near-interfacial V_O in an amorphous SiO$_2$/InGaZnO$_4$ bilayer, both layers amorphous, 3.0 Å into the amorphous SiO2 from interface 2, at a site bonded to 2 Si / HSE06 (remark: one site in one model; one charge is only metastable; not converged with the cell's size; this method missed its lab check; includes rebonding) / optical (vertical) transition level ε$_{opt}$(+1→+2) with respect to the valence band maximum of amorphous InGaZnO$_4$ 0.52 eV / lattice relaxation energy following the vertical +1 → +2 transition 5.31 eV / mass-weighted displacement ΔQ between charge states +2 and +1 13.6 amu^½ Å